Formula; Case; Functional; Remark; Result
MoOBr2* → MoBr2* + O* on Mo(111); -; harmonic transition-state theory on optB88-vdW//rev-vdW-DF2; the same calculation in rev-vdW-DF2 missed its lab check on barriers; "lg(k_fwd/s⁻¹) at 200 °C 7.8; lg(k_fwd/s⁻¹) at 300 °C 8.7; lg(k_fwd/s⁻¹) at 400 °C 9.4; log10 of the reverse reaction rate per site in s⁻¹ at unit coverages and 300 °C 8.2"
reaction Ru(C2H5)Cp(CO)2* + O* → Ru(CH3CH)Cp(CO)2* + OH* on Ru(0001) precovered with 5.0 O per nm²; surface cell area 1.59 nm²; harmonic transition-state theory on RPBE//rev-vdW-DF2; may be too fast, as any rise to the separated fragments isn't counted; "log10 of the forward rate coefficient in s⁻¹ per surface site at 200 °C, for unit coverages of the reactants 0.8; log10 of the forward rate coefficient in s⁻¹ per surface site at 300 °C, for unit coverages of the reactants 2.9; log10 of the forward rate coefficient in s⁻¹ per surface site at 400 °C, for unit coverages of the reactants 4.3"